formula	case	functional	remark	Bader charge of the attacked Se [e]	Bader charge of the leaving Se [e]	Bader charge of the molecule's attacking H [e]	Bader charge of the transferred H [e]
non-crystalline As2Se3	reaction Se-Se + H2 → Se-H + H-Se of one molecule with one Se-Se bond, at one 2.37 Å bond picked for a low transition state, with the attacked Se bonded to 1 Se and 1 As, and the leaving Se to 1 Se and 1 As at an angle of 86° to the bond, with the molecule beside it, before it reacts	r2SCAN+rVV10	a learned potential made the glass	-0.14	-0.19	-0.02	-0.01